First-principles data

Compound  Space group  Functional  Result
Rb4KReO6  C2/m  r2SCAN  r²SCAN bandgap excluding SOC 2.74 eV
TlPu2Br6  P-31m  r²SCAN+rVV10 shifted to the HSE06 gap  long-wavelength index of refraction 2.46; electronic contribution to the dielectric constant 6.06; real part of the complex refractive index at 589 nm 2.07; Δn(λ → ∞) 1.232; birefringence (λ = 589 nm) 0.228; E_onset (direct absorption, α = 1/μm) 0.65 eV